Computed values

Within transition-state theory on r2SCAN+rVV10 (no better than guessing on published processes), the initial uptake of RuO4 after the inhibitor pyrrole (100 Pa; a full layer wherever it stays) on clean TiN(100) vs. amorphous Si₃N₄ (4.3 NH₂/nm², 4.3 NH/nm²) (precursor at 10 Pa) (remark: this method missed its lab check on sticking probabilities; first steps on ideal surfaces, not a film's selectivity; one patch of a glass that a learned potential made; the limits are for a further step that takes 1 s or no time; the slab has a lower form; this approach missed its lab check on selectivity; uptake on Si3N4 is rough; uptake on TiN(100) may be too high) is found to have a lower limit of log10 of the uptake rate on TiN(100) over that on Si₃N₄ at 150 °C of 7.5, a lower limit of log10 of the uptake rate on TiN(100) over that on Si₃N₄ at 250 °C of 6.9, a lower limit of log10 of the uptake rate on TiN(100) over that on Si₃N₄ at 350 °C of 6.4, an upper limit of log10 of the uptake rate on TiN(100) over that on Si₃N₄ at 150 °C of 10.4, an upper limit of log10 of the uptake rate on TiN(100) over that on Si₃N₄ at 250 °C of 9.2 and an upper limit of log10 of the uptake rate on TiN(100) over that on Si₃N₄ at 350 °C of 8.4.